Calculated properties

We ran DFT (LDA) on tetragonal SiSnTe (P4/nmm, #129) and found that its density of electronic states g(E) within roughly 0.2 eV on either side of the Fermi level is 0.415 states/eV per atom. When monoclinic CaHfO8Ta2 (P2, #3) (under uniaxial strain of -1.6% in the [001] direction) is calculated with optB88-vdW, the atomic volume is 12 A^3/atom. We ran DFT-PBE on hexagonal HfN3TiZr (P-6m2, #187) (ε_biax = +0.5% in the (0001) plane) and found that its relative change in the (0001) interplanar spacing is -0.188 %. When rhombohedral Al2AsGa2Sb3 (R3m, #160) (ε_biax = -0.5% in the (0001) plane) is calculated with DFT-PBEsol, the E_strain is 0.564 meV/atom and the mean in-plane stress (negative in compression) is -0.605 GPa. When trigonal Nb3S4Se4Ta (P3m1, #156) (ε_biax = +3.6% in the (0001) plane) is calculated with PBE+D3(BJ), the calculated band gap E_g is 0.0 eV. We ran PBE+U on AlBiFe2O6 (R3) (on the lattice of TiBiFe2O6) and found that its largest atomic spin magnetic moment is 4.121 μB. We ran GLLB-SC on vacancy-ordered double perovskite cesium chloroplatinate (ε_biax = +1.5% in the (001) plane) (remark: doubtful) and found that its m_h* (harmonic average over directions) is 4.326 m_e. We ran DFT-r2SCAN on rhombohedral Nb3P5Ta2 (R-3m, #166) and found that its volumetric mass density is 8.111 g/cm3, its average nearest-neighbor distance is 2.495 Å, its unit cell dimension a is 3.585 Å, its unit-cell edge length c is 43.89 Å and its average of the 6 shortest interatomic distances from the P site is 2.537 Å.